{"compound": "carbon", "space_group": "#227", "system": "substitutional phosphorus", "method": "HSE06 hybrid DFT", "nearest-neighbour P–C distance, charge state +1 [Å]": 1.69, "displacement of P from the lattice site in charge state +1 [Å]": 0.00, "nearest-neighbour P–C distance, charge state 0 [Å]": 1.69, "displacement of P from the lattice site in charge state 0 [Å]": 0.01}